Compound	Symmetry	Case	Functional	Formation energy [eV/atom]
Y₂CaSe₄	I-42d	-	r²SCAN+rVV10	-2.20
MgTa₂F₁₂·2H₂O	P-1	no spin	r²SCAN+rVV10	-2.88
BaSiAs₂	I-42d	-	hybrid DFT (HSE06)	-0.73
Al₂HgSiAs₄	I2₁2₁2₁	-	r²SCAN+rVV10	-0.30
PdSc₂Sb₂	R3m	-	r²SCAN+rVV10	-1.07
TaPr₂LiO₆	P2₁/c	-	DFT (r2SCAN)	-3.33
Bi₇Cu₈AuP₁₆Se₄₈	C2	-	HSE06+D3	-0.20
TiTaW2	Fm-3m	-	DFT (r2SCAN)	-0.01
Sc₃Pd₄Li₃Te₁₄	P3m1	-	r²SCAN+rVV10	-0.82
Ca5Si2Sb	I4/mcm	-	DFT (r2SCAN)	-0.81
Na4MgCl6	R-3c	-	DFT (r2SCAN)	-2.06
Sc3TiC2	P-3m1	-	DFT (r2SCAN)	-0.58
SnCdAg₂Se₂S₂	C2	-	r²SCAN+rVV10	-0.41
RuHf₂	P-3m1	-	DFT-PBEsol	-0.32
CuLiP₂O₆	C2/c	-	DFT (r2SCAN)	-2.06
AgK₁₂Rb₁₂O₆Cl₁₁	C2	-	r²SCAN+rVV10	-1.68